Cl on C's site next to interstitial F in 4H-SiC [P63mc] (in its lowest form at each charge) was studied in HSE06 (remark: not checked against measurements), where its change in defect formation energy at -1.5% volumetric strain under hydrostatic deformation, charge state +1, Fermi level at the VBM equals 416 meV, its change in defect formation energy at +1.5% volumetric strain under hydrostatic deformation, charge state +1, Fermi level at the VBM equals -407 meV, its formation enthalpy change of the defect in charge state +1 with -2% equibiaxial strain in the (001) plane, Fermi energy at the valence-band edge equals 999 meV, its formation enthalpy change of the defect in charge state +1 with +2% equibiaxial strain in the (001) plane, Fermi energy at the valence-band edge equals -868 meV, its formation energy at -1% strain under [100] uniaxial stress relative to the unstrained crystal, charge state +1, energetically most favourable orientation, Fermi level at the valence band maximum equals 227 meV and its formation energy at +1% strain under [100] uniaxial stress relative to the unstrained crystal, charge state +1, energetically most favourable orientation, Fermi level at the valence band maximum equals -179 meV.
Within HSE06, the V_O-V_O associate in ZrSiO4 [I4_1/amd, no. 141] (in its lowest form at each charge) (remark: not checked against measurements) is found to have a formation energy change ΔE_form of the defect in charge state 0 for a -1.5% hydrostatic change in cell volume of -94 meV, a formation energy change ΔE_form of the defect in charge state 0 for a +1.5% hydrostatic change in cell volume of 74 meV, a strain-induced shift in formation energy under -2% in-plane biaxial strain on (001), charge state q = 0 of -89 meV, a strain-induced shift in formation energy under +2% in-plane biaxial strain on (001), charge state q = 0 of -7 meV, a strain-induced shift in formation energy for the lowest-energy defect orientation, uniaxial stress along [100], -1% strain, q = 0 of -11 meV and a strain-induced shift in formation energy for the lowest-energy defect orientation, uniaxial stress along [100], +1% strain, q = 0 of -1 meV.
Within HSE06, As on Hf's site in monoclinic HfO2 [P21/c] (in its lowest form at each charge) (remark: not checked against measurements) is found to have a change in defect formation energy at -1.5% volumetric strain under hydrostatic deformation, charge state -1, Fermi level at the VBM of 132 meV, a change in defect formation energy at +1.5% volumetric strain under hydrostatic deformation, charge state -1, Fermi level at the VBM of -114 meV, a formation enthalpy change of the defect in charge state -1 with -2% equibiaxial strain in the (001) plane, Fermi energy at the valence-band edge of 173 meV, a formation enthalpy change of the defect in charge state -1 with +2% equibiaxial strain in the (001) plane, Fermi energy at the valence-band edge of -208 meV, a ΔE^f (q = -1, EF = Ev, σ ∥ [100], ε = -1%) of 90 meV and a ΔE^f (q = -1, EF = Ev, σ ∥ [100], ε = +1%) of -92 meV.
Within HSE06, interstitial Ru in wurtzite GaN [P63mc] (in its lowest form at each charge) (remark: the spin is unsure; not checked against measurements) is found to have a formation energy change ΔE_form of the defect in charge state 0 for a -1.5% hydrostatic change in cell volume of 399 meV, a formation energy change ΔE_form of the defect in charge state 0 for a +1.5% hydrostatic change in cell volume of -385 meV, a strain-induced shift in formation energy under -2% in-plane biaxial strain on (001), charge state q = 0 of 640 meV, a strain-induced shift in formation energy under +2% in-plane biaxial strain on (001), charge state q = 0 of -638 meV, a strain-induced shift in formation energy for the lowest-energy defect orientation, uniaxial stress along [100], -1% strain, q = 0 of 100 meV and a strain-induced shift in formation energy for the lowest-energy defect orientation, uniaxial stress along [100], +1% strain, q = 0 of -118 meV.
The Y_Si defect in α-quartz SiO2 (in its lowest form at each charge) was studied in HSE06 (remark: not checked against measurements), where its change in defect formation energy at -1.5% volumetric strain under hydrostatic deformation, charge state -1, Fermi level at the VBM equals 99 meV, its change in defect formation energy at +1.5% volumetric strain under hydrostatic deformation, charge state -1, Fermi level at the VBM equals -97 meV, its formation enthalpy change of the defect in charge state -1 with -2% equibiaxial strain in the (001) plane, Fermi energy at the valence-band edge equals 260 meV, its formation enthalpy change of the defect in charge state -1 with +2% equibiaxial strain in the (001) plane, Fermi energy at the valence-band edge equals -266 meV, its formation energy at -1% strain under [100] uniaxial stress relative to the unstrained crystal, charge state -1, energetically most favourable orientation, Fermi level at the valence band maximum equals -15 meV and its formation energy at +1% strain under [100] uniaxial stress relative to the unstrained crystal, charge state -1, energetically most favourable orientation, Fermi level at the valence band maximum equals -116 meV.
Within HSE06, the C_Si defect in zincblende Si0.5Ge0.5 [F-43m, no. 216] (an ordered alloy, in its lowest form at each charge) (remark: the same atoms are lower as another defect; not checked against measurements) is found to have a formation energy change ΔE_form of the defect in charge state 0 for a -1.5% hydrostatic change in cell volume of -188 meV, a formation energy change ΔE_form of the defect in charge state 0 for a +1.5% hydrostatic change in cell volume of 180 meV, a strain-induced shift in formation energy under -2% in-plane biaxial strain on (001), charge state q = 0 of -330 meV, a strain-induced shift in formation energy under +2% in-plane biaxial strain on (001), charge state q = 0 of 304 meV, a formation energy relative to the unstrained crystal at -1% strain under [110] uniaxial stress, defect charge 0 of -77 meV and a formation energy relative to the unstrained crystal at +1% strain under [110] uniaxial stress, defect charge 0 of 75 meV.
The Si_Al-N_i associate in wurtzite AlN (in its lowest form at each charge) was studied in HSE06 (remark: not checked against measurements), where its formation energy change ΔE_form of the defect in charge state 0 for a -1.5% hydrostatic change in cell volume equals 139 meV, its formation energy change ΔE_form of the defect in charge state 0 for a +1.5% hydrostatic change in cell volume equals -135 meV, its strain-induced shift in formation energy under -2% in-plane biaxial strain on (001), charge state q = 0 equals 362 meV, its strain-induced shift in formation energy under +2% in-plane biaxial strain on (001), charge state q = 0 equals -408 meV, its strain-induced shift in formation energy for the lowest-energy defect orientation, uniaxial stress along [100], -1% strain, q = 0 equals -32 meV and its strain-induced shift in formation energy for the lowest-energy defect orientation, uniaxial stress along [100], +1% strain, q = 0 equals -125 meV.
Within HSE06, the V_O-H_i associate in anatase (TiO2) (in its lowest form at each charge) (remark: the pair may not be bound; it may have changed its form; not checked against measurements) is found to have a change in defect formation energy at -1.5% volumetric strain under hydrostatic deformation, charge state +3, Fermi level at the VBM of 176 meV, a formation enthalpy change of the defect in charge state +3 with -2% equibiaxial strain in the (001) plane, Fermi energy at the valence-band edge of -33 meV and a formation energy at -1% strain under [100] uniaxial stress relative to the unstrained crystal, charge state +3, energetically most favourable orientation, Fermi level at the valence band maximum of -53 meV.
The V_In-H_i associate in bixbyite In2O3 [Ia-3, no. 206] (in its lowest form at each charge) was studied in HSE06 (remark: not checked against measurements), where its change in defect formation energy at -1.5% volumetric strain under hydrostatic deformation, charge state -2, Fermi level at the VBM equals 46 meV, its change in defect formation energy at +1.5% volumetric strain under hydrostatic deformation, charge state -2, Fermi level at the VBM equals -66 meV, its change in defect formation energy at -2% biaxial strain in the (001) plane, most favorable orientation, charge state -2, Fermi level at the VBM equals -134 meV, its change in defect formation energy at +2% biaxial strain in the (001) plane, most favorable orientation, charge state -2, Fermi level at the VBM equals -260 meV, its formation energy at -1% strain under [110] uniaxial stress relative to the unstrained crystal, charge state -2, energetically most favourable orientation, Fermi level at the valence band maximum equals -46 meV and its formation energy at +1% strain under [110] uniaxial stress relative to the unstrained crystal, charge state -2, energetically most favourable orientation, Fermi level at the valence band maximum equals -42 meV.
Within HSE06, the N_O-H_i associate in InGaZnO4 [P2/m, no. 10] (with its cations ordered, in its lowest form at each charge) (remark: not checked against measurements) is found to have a formation energy change ΔE_form of the defect in charge state 0 for a -1.5% hydrostatic change in cell volume of 78 meV, a formation energy change ΔE_form of the defect in charge state 0 for a +1.5% hydrostatic change in cell volume of -76 meV, a strain-induced shift in formation energy under -2% in-plane biaxial strain on (001), charge state q = 0 of 14 meV, a strain-induced shift in formation energy under +2% in-plane biaxial strain on (001), charge state q = 0 of 28 meV, a formation energy relative to the unstrained crystal at -1% strain under [100] uniaxial stress, defect charge 0 of -2 meV and a formation energy relative to the unstrained crystal at +1% strain under [100] uniaxial stress, defect charge 0 of 3 meV.
The Si_Hf-O_i associate in ordered Hf0.5Zr0.5O2 [Pc, no. 7] (an ordered alloy, in its lowest form at each charge) was studied in HSE06 (remark: not checked against measurements), where its change in defect formation energy at -1.5% volumetric strain under hydrostatic deformation, charge state -2, Fermi level at the VBM equals 131 meV, its change in defect formation energy at +1.5% volumetric strain under hydrostatic deformation, charge state -2, Fermi level at the VBM equals -154 meV, its formation enthalpy change of the defect in charge state -2 with -2% equibiaxial strain in the (001) plane, Fermi energy at the valence-band edge equals -204 meV, its formation enthalpy change of the defect in charge state -2 with +2% equibiaxial strain in the (001) plane, Fermi energy at the valence-band edge equals -109 meV, its ΔE^f (q = -2, EF = Ev, σ ∥ [100], ε = -1%) equals -26 meV and its ΔE^f (q = -2, EF = Ev, σ ∥ [100], ε = +1%) equals -9 meV.
The Al_Zr-V_O associate in monoclinic ZrO2 (in its lowest form at each charge) was studied in HSE06 (remark: the supercell may bias an open shell's anisotropy; a doubtful electronic state; not checked against measurements), where its formation energy change ΔE_form of the defect in charge state 0 for a -1.5% hydrostatic change in cell volume equals -62 meV, its formation energy change ΔE_form of the defect in charge state 0 for a +1.5% hydrostatic change in cell volume equals 58 meV, its strain-induced shift in formation energy under -2% in-plane biaxial strain on (001), charge state q = 0 equals -270 meV, its strain-induced shift in formation energy under +2% in-plane biaxial strain on (001), charge state q = 0 equals 154 meV, its formation energy relative to the unstrained crystal at -1% strain under [100] uniaxial stress, defect charge 0 equals -12 meV and its formation energy relative to the unstrained crystal at +1% strain under [100] uniaxial stress, defect charge 0 equals 13 meV.
Within HSE06, the C_Si-Ga_Si associate in diamond cubic Si [Fd-3m, no. 227] (in its lowest form at each charge) is found to have a change in defect formation energy at -1.5% volumetric strain under hydrostatic deformation, charge state -1, Fermi level at the VBM of -203 meV, a change in defect formation energy at +1.5% volumetric strain under hydrostatic deformation, charge state -1, Fermi level at the VBM of 193 meV, a change in defect formation energy at -2% biaxial strain in the (001) plane, most favorable orientation, charge state -1, Fermi level at the VBM of -445 meV, a change in defect formation energy at +2% biaxial strain in the (001) plane, most favorable orientation, charge state -1, Fermi level at the VBM of 148 meV, a formation energy at -1% strain under [110] uniaxial stress relative to the unstrained crystal, charge state -1, energetically most favourable orientation, Fermi level at the valence band maximum of -158 meV and a formation energy at +1% strain under [110] uniaxial stress relative to the unstrained crystal, charge state -1, energetically most favourable orientation, Fermi level at the valence band maximum of 32 meV.
Within PBEsol, the Ta_Al defect in C16 CuAl2 (remark: not checked against measurements) is found to have a change in defect formation energy at -1.5% volumetric strain under hydrostatic deformation of 1 meV, a change in defect formation energy at +1.5% volumetric strain under hydrostatic deformation of 3 meV, a change in defect formation energy at -2% biaxial strain in the (001) plane of 14 meV, a change in defect formation energy at +2% biaxial strain in the (001) plane of -14 meV, a formation energy relative to the unstrained crystal at -1% strain under [100] uniaxial stress of -2 meV and a formation energy relative to the unstrained crystal at +1% strain under [100] uniaxial stress of -2 meV.
Within HSE06, the N_O-V_O associate in theta-Al2O3 [C2/m, no. 12] (in its lowest form at each charge) (remark: not checked against measurements) is found to have a change in defect formation energy at -1.5% volumetric strain under hydrostatic deformation, charge state +1, Fermi level at the VBM of 58 meV, a change in defect formation energy at +1.5% volumetric strain under hydrostatic deformation, charge state +1, Fermi level at the VBM of -67 meV, a formation enthalpy change of the defect in charge state +1 with -2% equibiaxial strain in the (001) plane, Fermi energy at the valence-band edge of -54 meV, a formation enthalpy change of the defect in charge state +1 with +2% equibiaxial strain in the (001) plane, Fermi energy at the valence-band edge of -34 meV, a ΔE^f (q = +1, EF = Ev, σ ∥ [100], ε = -1%) of -2 meV and a ΔE^f (q = +1, EF = Ev, σ ∥ [100], ε = +1%) of -9 meV.
Within HSE06, the Ag_Sn defect in tetragonal rutile SnO2 (in its lowest form at each charge) (remark: the supercell may bias an open shell's anisotropy; not checked against measurements) is found to have a formation energy change ΔE_form of the defect in charge state 0 for a -1.5% hydrostatic change in cell volume of -24 meV, a formation energy change ΔE_form of the defect in charge state 0 for a +1.5% hydrostatic change in cell volume of 17 meV, a strain-induced shift in formation energy under -2% in-plane biaxial strain on (001), charge state q = 0 of -135 meV, a strain-induced shift in formation energy under +2% in-plane biaxial strain on (001), charge state q = 0 of -54 meV, a formation energy relative to the unstrained crystal at -1% strain under [100] uniaxial stress, defect charge 0 of -12 meV and a formation energy relative to the unstrained crystal at +1% strain under [100] uniaxial stress, defect charge 0 of 9 meV.